Computed values

## the aqueous cleavage of the Ge-Ge bond of Ge(OH)3-GeH3 (a cluster model of germanium) by F⁻, 3 further explicit waters, etchant at 1 mol/L, associative path
ωB97M-V/C-PCM//B3LYP-D4 results
remark: this method missed its lab check
Gibbs energy of the reactant complex relative to the separated reactants (25 °C): 13.8 kJ/mol
Gibbs energy of the first intermediate relative to the separated reactants (adduct, 25 °C): 15.6 kJ/mol
Gibbs energy of the second transition state relative to the separated reactants (Ge-Ge breaks, 25 °C): 102.2 kJ/mol
Gibbs energy of the second intermediate relative to the separated reactants (with the bond broken and a new group on the center, 25 °C): 97.6 kJ/mol
Gibbs energy of the third transition state relative to the separated reactants (H transfer, 25 °C): 112.5 kJ/mol
Gibbs energy of the product complex relative to the separated reactants (25 °C): -2.8 kJ/mol

## SiCl2OCH(CH2N(CH3)2)(CH3)_ad → dmap_ad + SiCl2_ad at the (111) surface of NiSi2 (Si-terminated), dmap: 1-dimethylamino-2-propoxide
r²SCAN+rVV10//rev-vdW-DF2 results
remark: the same calculation in rev-vdW-DF2 missed its lab check
activation barrier from the adsorbed reactant: 0.65 eV

## α-quartz SiO2 (No. 154), complex of a boron substitutional on silicon and a boron substitutional on silicon, charge -1, spin 1/2, about C1 symmetry, nucleus: O with 1 B at 1.44 Å and 1 Si at 1.60 Å, 2.39 Å from the atom with the most spin
PBEsol on HSE06 geometries results
isotropic ¹⁷O hyperfine coupling a: -13.1 MHz
axial ¹⁷O hyperfine coupling b (A∥ = a + 2b): -10.9 MHz
quadrupole coupling eQVzz/h of ¹⁷O: -5.80 MHz
net spin on the atom (in its Voronoi cell): 0.066 electrons

## Wulff-shaped particle of non-polar orthorhombic (Pbcn) HfO2, with water at a chemical potential of -1.0 eV from a free molecule's energy at 0 K, from bulk and surface energies alone
one-shot HSE06 on r²SCAN+rVV10 orbitals and geometries results
remark: the same calculation in r2SCAN+rVV10 missed its lab check; rough under about 2 nm
equivalent sphere diameter below which it is more stable than the monoclinic (P21/c) phase (at that phase's density): 1.0 nm

## Ge(111) with a single hydrogen atom chemisorbed on each first-layer germanium atom, etch step (*Ge)GeHCl2 + HF(g) → *GeH + GeHCl2F(g) (HF breaking the last Ge-Ge back bond), 1.25 nm² supercell
r²SCAN+rVV10 results
change in the cell's outward dipole (at the transition state, from the surface before the step): -0.11 e Å
Hirshfeld charge of the reacting F atom (at the transition state): -0.19 e
Hirshfeld charge of the reacting H atom (at the transition state): 0.02 e
change in the cell's outward dipole (after the step, with any gaseous product gone, from the surface before the step): 0.30 e Å

## gaseous [TaF5]2, name: tantalum pentafluoride dimer
ωB97M-V//ωB97X-D3(BJ) results
remark: not checked against measurements
adiabatic ionization energy: 13.02 eV
vertical electron affinity: 1.18 eV
adiabatic electron affinity: 2.05 eV
anion vertical detachment energy: 3.23 eV

## adsorbate-free Ru(0001), N atom (in C4H12N2Ti; bonded to 2 C and Ti, and to Ru of the surface) of the adsorbed product of the step Ti(NMe2)3* → Ti(NMe2)2* + NMe2* (earlier: Ti(NMe2)4 dissociates at its bond to NMe2), surface coverage 0.99 nm⁻²
PBEsol ΔSCF on r²SCAN+rVV10 geometries results
remark: not checked against measurements; the product may have lower forms
core-level N 1s binding-energy shift (relative to N bonded to 2 C and Ti in gaseous Ti(NMe2)4, after adding the adsorbate-free surface's work function): 0.69 eV

## TaF5 on an otherwise clean Cu(111) surface, adsorbed without dissociation, 1.14/nm²
rev-vdW-DF2 results
remark: the same calculation in r2SCAN+rVV10 missed its lab check; counts from the monomer, though the vapour can be largely dimers
adsorption energy (negative if bound): -0.34 eV

## the reaction MoHF5* + H* → MoF5* + H2* on Mo(110)
RPBE//rev-vdW-DF2 results
remark: only an estimate, as no saddle converged
activation barrier from the separately adsorbed reactants: 1.22 eV

## aqueous Si–Si bond cleavage in Si(SiH3)(OH)2-SiH3 (a cluster model of silicon) by H2O with the assistance of H3PO4, 3 more waters included explicitly, 1 mol dm⁻³ etchant, proceeds directly with no adduct
LC-ωPBE-D3(BJ)/SMD//B3LYP-D4 results
remark: this method missed its lab check
Gibbs energy barrier at 25 °C (largest rise from the reactants or any minimum reached first): 106.3 kJ/mol
log10 of the Eyring rate per bond in s⁻¹ (25 °C, 1 mol/L of etchant): -5.8

## ligand redistribution IrF6(g) + SiCl4(g) → IrClF5(g) + SiCl3F(g)
r²SCAN-D4//ωB97X-D3(BJ) results
remark: not checked against measurements; strong spin-orbit coupling is left out
reaction enthalpy at 298 K: -86.9 kJ/mol

## clean TiN(100), reaction [C4H9O3P]H* + Ru(EtCp)(dmpd) → [C4H9O3P]Ru(EtCp)* + Hdmpd (Ru(EtCp)(dmpd) = (2,4-dimethylpentadienyl)(ethylcyclopentadienyl)ruthenium) at a full inhibitor layer of butylphosphonic acid (bound by BuPO3H2 → PC4H10O3* + ½ H2; 5.6 per nm²), less one molecule per cell,, surface cell area 1.78 nm², p = 10 Pa
transition-state theory on r²SCAN+rVV10 results
remark: not checked against measurements; from a constrained structure, not a true saddle; the final products' energy is unknown; with estimated vibrations
log10 of the net rate per site in s⁻¹, ignoring competing reactions (150 °C): -44.0
log10 of the net rate per site in s⁻¹, ignoring competing reactions (250 °C): -35.9
log10 of the net rate per site in s⁻¹, ignoring competing reactions (350 °C): -30.3

## amorphous In-Ga oxide (In:Ga = 1:1), O atom (bonded to 2 In and 1 Ga; 2.71 Å from the defect) at an O vacancy holding one H (charge +1; as H on metal; the missing O was bonded to 1 In and 2 Ga; nearest metals Ga at 1.8 Å, Ga at 2.2 Å, In at 2.5 Å, Ga at 2.8 Å and In at 3.6 Å)
HSE06 on r²SCAN geometries results
remark: such values missed their lab check; a learned potential made the glass
quadrupole coupling C_Q of ¹⁷O: 5.52 MHz

## underdense amorphous InGaZnO4 of density 4.75 g/cm³, O atom (bonded to 1 In, 1 Ga and 1 Zn; 2.96 Å from the defect) at an O vacancy holding one H (charge +1; as H on metal; the missing O was bonded to 2 In, 1 Ga and 1 Zn; nearest metals Zn at 2.1 Å, Ga at 2.2 Å, In at 2.6 Å, In at 2.7 Å and Ga at 3.3 Å)
r²SCAN results
remark: such values missed their lab check; a learned potential made the glass
quadrupole coupling C_Q of ¹⁷O: 4.56 MHz
field-gradient asymmetry η: 0.83

## pristine C54 TiSi2(001), Cl atom (bonded to Si; one of 2 alike) of intact adsorbed SiH2Cl2, surface coverage 0.64 nm⁻²
r²SCAN on r²SCAN+rVV10 geometries results
remark: the thin slab distorts; the surface is metastable, as it has a lower form; at best metastable, as a reacted form is lower
Bader charge of Cl (ground state): -0.76 e
Bader charge of Cl (with the core hole, counting its charge): -0.06 e
adsorbate's gain of Bader electrons with the core hole (which overstates the charge transfer): 0.55

## Ti(OiPr)4 adsorbed on β-Si3N4(0001) with 6.0 OH and 6.0 NH per nm², coverage 0.67 per nm², intact
r²SCAN+rVV10 results
remark: the surface is metastable, as it has a lower form
deformation energy of the surface: 0.44 eV
deformation energy of the adsorbate: 0.13 eV
interaction energy of the deformed adsorbate and surface: -1.93 eV
nonlocal dispersion term of the adsorption energy: -0.77 eV

## O2 adsorbed on the Rh(111) surface precovered with 3.0 × 10^14 CH2CHCH2/cm², 1.01 nm² surface supercell
optB88-vdW//rev-vdW-DF2 results
remark: the same calculation in rev-vdW-DF2 missed its lab check on clean surfaces
adsorption energy (negative if bound): -1.91 eV

## amorphous In2O3, O atom (bonded to 4 In at 2.18 to 2.31 Å), defect-free, quenched sample 3
r²SCAN results
remark: such values missed their lab check; a learned potential made the glass
quadrupole coupling C_Q of ¹⁷O: -1.86 MHz
field-gradient asymmetry η: 0.60

## h-BN (No. 194), arsenic interstitial
r²SCAN+rVV10 results
remark: the spin is unsure; a lower state may be missing
local moment on the As atom (charge +2, in its PAW sphere): 0.41 μB
local moment on the As atom (charge +1, in its PAW sphere): 0.79 μB
local moment on the As atom (charge 0, in its PAW sphere): 0.37 μB
local moment on the As atom (charge -2, in its PAW sphere): 0.22 μB

## gas-phase reaction HfCl3(NHEt) → HfCl3(NH2) + C2H4
ωB97M-V//PBE0-D3(BJ) results
remark: not checked against measurements
reaction enthalpy at 298 K: 71.4 kJ/mol
Gibbs energy of reaction at 298 K and 1 bar: 22 kJ/mol
Gibbs energy of reaction at 500 K and 1 bar: -13 kJ/mol
Gibbs energy of reaction at 700 K and 1 bar: -49 kJ/mol

## rupture of the Si–N bond of Si(OH)3-N(SiH3)2 (a molecular model of silicon nitride) by the OH⁻ anion together with the N(CH3)4⁺ cation in water, reactants plus 3 explicit H2O, preformed etchant complex conc. 1 M, associative mechanism
PBE0-D3(BJ)/SMD//B3LYP-D4 results
remark: this method missed its lab check; ωB97M-V's Si-N barriers are far below those from measured etch rates
Gibbs energy barrier at 25 °C (largest rise from the reactants or any minimum reached first): 68.6 kJ/mol
log10 of the Eyring rate per bond in s⁻¹ (25 °C, 1 mol/L of preassociated etchant): 0.8

## the gas-phase dissociative ionization e⁻ + HfMeCl → HfCl + CH3⁺ + 2 e⁻
ωB97M-V//ωB97X-D3(BJ) results
remark: not checked against measurements
thermochemical threshold energy at 0 K: 12.81 eV

## amorphous In-Ga-Zn oxide (In:Ga:Zn = 1:3:6), O atom (bonded to 2 Ga and 1 Zn; 3.46 Å from the defect) at an O vacancy holding two H (charge +2; as one H on metal and a hydroxyl; the missing O was bonded to 1 Ga and 3 Zn; nearest metals Ga at 1.8 Å, Zn at 2.1 Å, Zn at 2.3 Å, Zn at 2.8 Å and Zn at 3.3 Å)
r²SCAN results
remark: such values missed their lab check; a learned potential made the glass; the structure isn't a minimum in HSE06
quadrupole coupling C_Q of ¹⁷O: 5.53 MHz
field-gradient asymmetry η: 0.76

## gaseous Mo(PH3), name: (phosphine)molybdenum
r²SCAN-D4//ωB97X-D3(BJ) results
remark: not checked against measurements; a species has a lower, rearranged form
vertical ionization energy: 5.84 eV
adiabatic ionization energy: 5.76 eV
vertical electron affinity: 0.19 eV

## fluorinated β-Ga2O3(010), with 11.6 F per nm², top Ga atom (originally bonded to 3 F and 2 O) carrying 2 C2H5 (the surface has 2 F fewer), 1.37 nm² cell
r²SCAN+rVV10 results
remark: a state may be metastable; the surface is metastable, as it has a lower form
Bader charge of the Ga atom: 1.47 e
total Bader charge of the ligands: -0.59 e
outward displacement of the Ga atom: 2.23 Å
length of the Ga atom's shortest bond to the surface: 2.04 Å
number of the Ga atom's remaining bonds to the surface: 2

## gaseous Ru(CO)3(thf)⁺, doublet, cation of: tricarbonyl(tetrahydrofuran)ruthenium
ωB97X-D3(BJ) results
zero-point energy: 3.953 eV

## a-InGaZnO (In:Ga:Zn = 5:1:3), metal with a share of the trapped electrons at an O vacancy (charge 0)
LAK on r²SCAN geometries results
remark: such values missed their lab check, which had only other elements; a learned potential made the glass; some sites may ionize in a larger cell; some sites aren't minima in HSE06
size of the quadrupole coupling C_Q of ¹¹⁵In (mean over 16 sites where that is In): 218 MHz
size of the quadrupole coupling C_Q of ¹¹⁵In (lowest of 16 sites where that is In): 92 MHz
size of the quadrupole coupling C_Q of ¹¹⁵In (highest of 16 sites where that is In): 387 MHz
scatter (1σ) of the size of the quadrupole coupling C_Q of ¹¹⁵In (over 16 sites where that is In): 81 MHz
size of the quadrupole coupling C_Q of ¹¹⁵In (mean over the 4 sites where it's bonded to 3 O): 268 MHz
size of the quadrupole coupling C_Q of ¹¹⁵In (mean over the 6 sites where it's bonded to 4 O): 224 MHz

## NiAl(110) slab, initially bare, with N surface coverage of 4.3 atoms per square nanometre, surface unit cell of 0.92 nm²
r²SCAN+rVV10 results
remark: a rebuilt layer, which a real surface needn't reach
number of broken back bonds in the cell: 12

## the second transition state in the aqueous cleavage of the Si-N bond of Si(NH2)(OH)2-NH2 (a cluster model of silicon nitride) by HF2⁻, 3 further explicit waters, etchant at 1 mol/L, associative path; at this point: Si-N breaks
ωB97M-V/SMD//B3LYP-D4 results
Si-N Wiberg bond order (bond to the leaving group): 0.12
intrinsic atomic orbital charge on the central Si: 1.92 e
intrinsic atomic orbital charge on the leaving N: -0.85 e

## one cesium atom on a suspended hexagonal BN single layer with a four-atom nanopore centred on a missing N site, its three neighbours also missing, as-landed position, N_sheet = 68 with PBC
HSE06+rVV10 on r²SCAN+rVV10 geometries results
highest filled level relative to the vacuum (on the atom's side): -5.49 eV
lowest empty level relative to the vacuum (on the atom's side): -4.30 eV

## orthorhombic RhSi (No. 62), oxygen hopping between interstitial positions
PBEsol on rescaled r²SCAN geometries results
remark: not checked against measurements
migration barrier for diffusion in three dimensions (without zero-point energy): 1.43 eV
migration barrier for diffusion in three dimensions (with zero-point energy from r2SCAN): 1.40 eV

## NbAs (I41md), free-standing 1.13 nm thick (112) film, 10 atomic layers, unlike faces with the top one Nb-terminated, 300 K, current along [1-10]
r²SCAN results
remark: not checked against measurements; magnetic here, unlike the bulk, perhaps spuriously; functionals differ widely on its moments; very sensitive to the Fermi level
ballistic conductance per width: 0.711 G₀/nm
ballistic conductance per cross-sectional area: 0.0486 ×10¹⁵ S/m²
ratio to the bulk's ballistic conductance per area: 0.865
ratio to the bulk's conductivity (at the same constant relaxation time): 0.198
share of the ballistic conductance in the majority spin channel: 94 %